With r²SCAN, we obtain for Cu3GdO6 in C2/m, #12 an energy of formation of -1.33 eV per atom. Calculations on cubic cobalt(II) oxide in Fm-3m, #225 with r2SCAN linear response, mean field yield a mean-field Néel temperature by linear response of 504 K.